{"compound": "ordered Zr₀.₅Ti₀.₅SiO₄", "space_group": "P321, #150", "system": "P321 atomic arrangement with 100% mixed pairs", "method": "DFT (r2SCAN)", "density [g/cm³]": 2.310, "average nearest-neighbor distance [angstrom]": 1.706, "cell parameter a [angstrom]": 5.291, "c [angstrom]": 19.17}
{"compound": "Cd₂Na", "space_group": "P6₃/mmc, #194", "system": "under an applied pressure of 6 GPa", "method": "DFT (PBEsol)", "volume per atom [Å³/atom]": 20}
{"compound": "ordered Sc₀.₅In₀.₅N", "space_group": "R3̄m, #166", "method": "mBJ", "effective mass of electrons [m0]": 0.86}
{"compound": "BaClHfP", "space_group": "R3m, #160", "method": "DFT (PBEsol)", "DOS near EF (about ±0.2 eV) [states/eV per atom]": 0.342, "average electron speed at the Fermi level [10⁵ m/s]": 3.131}